Computed values

Within vdW-DF, a neutral Mn-site vacancy in rhombohedral manganese(II) oxide (#166) (28-atom cell, Mn-rich) (remark: doubtful: it includes the strain energy of another functional's geometry) is found to have an energy of formation of 0.45 eV.
Within DFT (PBEsol), a neutral In interstitial in hexagonal Ti<sub>4</sub>InAlC<sub>2</sub> (#187) (32-atom cell, from the pure elements) (remark: doubtful: it includes the strain energy of another functional's geometry) is found to have an energy of formation of 1.56 eV.